Calculated properties

o-zirconium(IV) nitride was studied in HSE06 hybrid DFT, where its high-frequency dielectric constant equals 8.72, its refractive index (RI) equals 2.95, its Δn equals 0.133, its sub-bandgap reflectance equals 0.244 and its electronic dipole polarizability equals 15.0 Å³ per formula unit. Experiment gives Zr3N4 (phase not stated) a refractive index of 3.2.
Within HSE06 hybrid DFT, rhombohedral BaSc2O(BO3)2 (R32, no. 155) is found to have a high-frequency dielectric constant of 2.52, a refractive index (RI) of 1.59, a Δn of 0.008, a sub-bandgap reflectance of 0.052 and an electronic dipole polarizability of 17.1 Å³ per formula unit.
Within r2SCAN+U and HSE06, rhombohedral Mg2NbVO6 (R3, no. 146) is found to have a high-frequency dielectric constant of 4.40, an ε_ionic of 21.0, a refractive index (RI) of 2.10, a Δn of 0.021, a sub-bandgap reflectance of 0.126 and an electronic dipole polarizability of 13.4 Å³ per formula unit.
trigonal BaPtAsO6 (P312, no. 149) was studied in HSE06 hybrid DFT, where its high-frequency dielectric constant equals 4.93, its refractive index (RI) equals 2.22, its Δn equals 0.555, its sub-bandgap reflectance equals 0.143 and its electronic dipole polarizability equals 17.7 Å³ per formula unit.
monoclinic CaYAl3O7 (P21, no. 4) was studied in HSE06 hybrid DFT, where its high-frequency dielectric constant equals 2.97, its refractive index (RI) equals 1.72, its Δn equals 0.010, its sub-bandgap reflectance equals 0.070 and its electronic dipole polarizability equals 14.1 Å³ per formula unit.
V(PO4)F (P-1) was studied in HSE06 hybrid DFT, where its high-frequency dielectric constant equals 3.69, its refractive index (RI) equals 1.92, its Δn equals 0.241, its sub-bandgap reflectance equals 0.100 and its electronic dipole polarizability equals 9.40 Å³ per formula unit.
rhombohedral Bi2CuFeO6 (R3, no. 146) was studied in r2SCAN+U and HSE06, where its high-frequency dielectric constant equals 9.28, its ε_ionic equals 34.6, its refractive index (RI) equals 3.05, its Δn equals 0.122, its sub-bandgap reflectance equals 0.256 and its electronic dipole polarizability equals 21.2 Å³ per formula unit.
Within r2SCAN and HSE06, tetragonal Au(BF4)F (P4/n, no. 85) is found to have a high-frequency dielectric constant of 2.93, an ε_ionic of 3.39, a refractive index (RI) of 1.71, a Δn of 0.570, a sub-bandgap reflectance of 0.069 and an electronic dipole polarizability of 8.53 Å³ per formula unit.